## tetragonal K3InBr4 in #139, neutral Br vacancy (next to 1 In and 5 K), 32-atom cell
DFT-r2SCAN results
M_tot per cell: 1 μB
maximum site-projected spin moment: 0.263 μB